Formula & Space group & Case & Theory & Remark & Result \\
\hline
elemental silicon & Fd3̄m, #227 & Mo substituting for Si at the 90° Shockley partial, Burgers vector 1/6⟨112⟩, line along ⟨110⟩, glide plane (111), core structure: glide set, with the single-period reconstruction, one defect per 15.4 Å of line & HSE06 on r²SCAN geometries & not checked against measurements & thermodynamically stable defect charge state at the core, midgap Fermi level -1 e; equilibrium charge state q in the bulk for EF = E_VBM + Eg/2 0.00 e; charge transition level ε(0/-1) at the dislocation core, relative to the bulk VBM 0.54 eV; Fermi level above the bulk VBM at which the defect in the bulk changes between charge states 0 and -1 1.12 eV \\
Mo interstitial in a-Al₃O₃N & - & EF = E_CBM − Eg/2 & HSE06 on r²SCAN geometries & not checked against measurements; a learned potential made the glass; a higher charge may be more stable & q of the most stable charge state 2 e \\
Rh interstitial in a-SiBCN with 8% H & - & EF = E_CBM − Eg/2 & DD-PBE0 on r²SCAN geometries & not checked against measurements; the glass is a bond-switching model; no lower charge was tried; the guest binds to a flaw of the glass in some cells; charge or spin leaves the guest in some cells & q of the most stable charge state 1 e \\
extra Mn atom in fluorosilicate glass (SiOF) with 7% F & - & EF = E_CBM − Eg/2 & r2SCAN & not checked against measurements; the glass is a bond-switching model; no lower charge was tried & q of the most stable charge state 1 e \\
Ge & Fd-3m & Si on Ge's site at the Lomer edge dislocation, Burgers vector 1/2⟨110⟩, line along ⟨110⟩, glide plane (001), core structure: 5/7 ring, one defect per 16.1 Å of line & HSE06 on r²SCAN geometries & not checked against measurements; an electronic state is unsure; the crystal between the cell's cores is strongly sheared & most stable charge state at the dislocation core with the Fermi level 12% of the way up the gap 0.00 e; equilibrium charge state q in the bulk for EF = E_VBM + 12% of Eg 0.00 e \\
Mg interstitial in a-ZrSiO₄ & - & EF = E_CBM − Eg/2 & DD-PBE0 on r²SCAN geometries & not checked against measurements; a learned potential made the glass & q of the most stable charge state 2 e \\
one excess Co atom in organosilicate low-k dielectric (SiCOH) with 1/4 of bridges as CH₂ & - & EF = E_CBM − Eg/2 & PBEsol on r²SCAN geometries & not checked against measurements; the glass is a bond-switching model & q of the most stable charge state 1 e \\
carborundum & F4̄3m, #216 & interstitial H at the full screw dislocation core, Burgers vector 1/2⟨110⟩, line along ⟨110⟩, core structure: glide set, reconstructed with a double period, one defect per 12.3 Å of line & HSE06 on r²SCAN geometries & not checked against measurements & thermodynamically stable defect charge state at the core, midgap Fermi level 1 e; equilibrium charge state q in the bulk for EF = E_VBM + Eg/2 1 e; charge transition level ε(+1/0) at the dislocation core, relative to the bulk VBM 1.63 eV; charge transition level ε(0/-1) at the dislocation core, relative to the bulk VBM 2.02 eV; Fermi level above the bulk VBM at which the defect in the bulk changes between charge states +1 and -1 1.75 eV \\